| crystal | symmetry | case | theory | result |
|---|---|---|---|---|
| Ni2CuGa3 | P-3m1 | - | SCAN | density of states N(E) averaged over approximately EF ± 0.2 eV 0.282 states/eV per atom |
| Cd₄SnS₅ (cadmium tin sulfide) | No. 139 | - | rev-vdW-DF2 | density of states N(E) averaged over approximately EF ± 0.2 eV 0.113 states/eV per atom |
| Rh-Zn-In compound Rh₂ZnIn | No. 123 | -1% (110) biaxial strain | hybrid DFT (HSE06) | density of states N(E) averaged over approximately EF ± 0.2 eV 0.261 states/eV per atom; mean carrier speed at the Fermi energy 7.631 10⁵ m/s; strain energy per atom 3.256 meV/atom; average in-plane normal stress (+ tensile, − compressive) -3.572 GPa |
| HfPt2Ga | P63/mmc | on the lattice of TiPt2Ga | mBEEF | density of states N(E) averaged over approximately EF ± 0.2 eV 0.388 states/eV per atom |
| Ca-Hf-Ir compound CaHfIr | No. 129 | - | DFT (r2SCAN) | density of states N(E) averaged over approximately EF ± 0.2 eV 1.021 states/eV per atom; orientationally averaged unscreened plasma frequency 3.098 eV; ħω_p,ab 3.508 eV; c-axis unscreened plasma energy 2.043 eV; directionally averaged resistivity–mean free path product 16.90 10⁻¹⁶ Ω m²; basal-plane resistivity scaling figure of merit (ρ0λ) 13.18 10⁻¹⁶ Ω m² |
| Hf-Ir-Au-In compound HfIrAuIn | No. 216 | - | AM05 | density of states N(E) averaged over approximately EF ± 0.2 eV 0.543 states/eV per atom; mean carrier speed at the Fermi energy 5.385 10⁵ m/s |
| ZrTaRh2 | P4/mmm | - | hybrid DFT (HSE06) | density of states N(E) averaged over approximately EF ± 0.2 eV 0.521 states/eV per atom; mean carrier speed at the Fermi energy 3.963 10⁵ m/s; elastic stiffness constant C11 176.6 GPa; elastic stiffness constant C12 209.9 GPa; elastic stiffness constant C13 149.2 GPa; elastic stiffness constant C33 312.0 GPa |
| Ba-Sr-Ca compound BaSr₄Ca | No. 123 | - | LDA (VWN) | density of states N(E) averaged over approximately EF ± 0.2 eV 1.212 states/eV per atom |